Calculated properties

WTi3Si2Ge2 (Pm), ε_biax = -1.2% in the (001) plane; DFT (r2SCAN); lattice parameter a: 4.871 Å; cell parameter along the b axis: 3.019 Å; c: 8.233 Å; density ρ: 7.253 g cm⁻³; mean nearest-neighbor separation: 2.635 Å; shortest bond length from Ti to its first coordination sphere: 2.639 Å